Calculated properties

Formula	Space group	Method	Result
C6H21Cl3N2	P2_1, no. 4	r²SCAN+rVV10	shortest H–N bond length 1.05 angstrom; shortest C–H bond length 1.09 angstrom; shortest H–Cl bond length 1.48 angstrom
Sc6Fe2Sn	Immm, no. 71	r2SCAN	modulus of the Sc atomic spin moment with SO coupling 0.23 Bohr magnetons; net spin moment with SOC 1.46 μB per formula unit
Ti6PtSe2	P-62m	r2SCAN	electric field gradient (EFG) Vzz at selenium nuclei -2.43 ×10²¹ V/m²; Se-site field-gradient asymmetry parameter 0.00
BaMn4Se8	R-3m, no. 166	r²SCAN+rVV10	ωp 2.07 eV; √⟨v_F²⟩ 2.65 ×10⁵ m/s; ρλ 33.1 ×10⁻¹⁶ Ω m²; lowest free-carrier plasma energy 1.33 eV; Drude plasma energy (maximum over directions) 2.35 eV; ρλ along the most favorable axis 26.7 ×10⁻¹⁶ Ω m²
LaMnN3	P-1, no. 2	r2SCAN	volume 13.6 Å³/atom
LiSc2I6	P-1, no. 2	r²SCAN+rVV10	conduction-band effective mass 1.70 mₑ
AgGa3Al4	Imm2, no. 44	r2SCAN	mean Bader charge on silver atoms -0.95 e; mean Bader charge on gallium atoms -0.58 e; mean Bader charge on aluminum atoms 0.68 e
RbLiB2Br8	R-3	r²SCAN+rVV10	Li NQCC (absolute value) 0.0075 MHz; highest-frequency Li NQR line 0.0038 MHz; electric field gradient (EFG) Vzz at boron nuclei -0.141 ×10²¹ V/m²; B-site field-gradient asymmetry parameter 0.00; B NQCC (absolute value) 0.138 MHz; highest-frequency B NQR line 0.069 MHz
ScCoAs	P2_1/m, no. 11	r2SCAN	ΔHf -0.91 eV/atom
C18H10Br2N2O2S	C2/c	r²SCAN+rVV10	conduction-band effective mass 6.40 mₑ
ZnTiN2	I-42d	r²SCAN shifted to the HSE06 gap	long-wavelength limit of the optical refractive index n∞ 2.60; electronic dielectric constant 6.78; index of refraction at 589 nm 2.75; birefringence in the long-wavelength limit 0.063; Δn at 589 nm 0.078; reciprocal dispersive power 15
RbZnScSe3	Cmcm, no. 63	r²SCAN+rVV10	conduction-band effective mass 0.98 mₑ
Sr5SnS6	C2/m, no. 12	r²SCAN+rVV10	mean Sr Bader volume 18.8 Å3; mean Sn Bader volume 23.8 Å3; mean S Bader volume 34.1 Å3
ScMgNiRh	P4mm, no. 99	r2SCAN	shortest Mg–Ni bond length 2.68 angstrom; shortest Mg–Rh bond length 2.71 angstrom; shortest Sc–Ni bond length 2.71 angstrom
KTl2Sb	Cmcm, no. 63	r²SCAN+rVV10	electron occupation of the 5s subshell per antimony atom 1.6; occupied Sb 5s band center relative to the Fermi level -8.99 eV; electron occupation of the 5p subshell per antimony atom 3.6; occupied Sb 5p band center relative to the Fermi level -2.45 eV
Fe6CoPd	R-3m, no. 166	r2SCAN	ωp 5.54 eV; √⟨v_F²⟩ 6.42 ×10⁵ m/s; ρλ 14.0 ×10⁻¹⁶ Ω m²; lowest free-carrier plasma energy 5.46 eV; Drude plasma energy (maximum over directions) 5.67 eV; ρλ along the most favorable axis 13.4 ×10⁻¹⁶ Ω m²